First-principles data

crystal	symmetry	system	functional	result
UIr3B2	P6/mmm	-	HSE	DOS within ~0.4 eV of E$_{F}$ 0.239 states/eV per atom; spin polarisation near the Fermi level 9.30 %; largest atomic spin magnetic moment 2.068 Bohr magnetons
SrMg2P2O8	P-3	(10-11) surface, 7.8 Å film	HSE	computed lowest direct bandgap 6.001 eV